EAM (force field) gives Co2CuTi3 (space group P4/mmm, #123) (biaxial ε∥ = +3%, (001) plane) a volume of 14.5 A^3/atom.
r²SCAN+D3(BJ)-ATM gives Rb2HfCl4Br2 (space group I4/m) a volume of 30.4 A^3/atom.
HSE06 hybrid DFT gives CdHgVO4 (space group Cm) a ΔHf of -1.47 eV per atom.
HSE06 hybrid DFT predicts that Pt3Rb2Te4 (space group Fmmm, #69) has a calculated Eg^dir of 1.763 eV.
HSE06 hybrid DFT predicts that Ge3PtSr (space group I4mm, #107) has a ΔHf of -0.66 eV per atom.
SevenNet-l3i5 (machine-learned potential) predicts that CuInTi2 (space group P4/mmm, #123) (remark: without LO-TO splitting) has a top zone-centre optical mode of 230 cm⁻¹.
DFT-LDA predicts that Ag5Hf6Zn (space group Cmm2, #35) has a calculated band gap of 0.00 eV.
optPBE-vdW gives HfFeS2 (space group P-31m) (remark: not the ground state; doubtful: the cell and its end members may not have kept one structure) a mixing enthalpy with respect to P63/mmc HfS and P63/mmc FeS of -3.693 meV per atom.
rSCAN predicts that V4SiC2S (space group P-6m2) has a volume of 11.3 A^3/atom.
EAM (force field) gives Ti6MoWCo4 (space group I4/mmm) a volume of 15.1 A^3/atom.
HSE06 hybrid DFT gives Hg3SSeTe (space group Cm, #8) a calculated band gap of 0.00 eV.
DFT (PBEsol) predicts that As3CsMgZn3 (space group Pmm2, #25) has a calculated band gap of 0.21 eV.